DFT-r2SCAN run on Pd3In (#194) finished: density of states within about 0.2 eV of the Fermi level = 0.677 states/eV per atom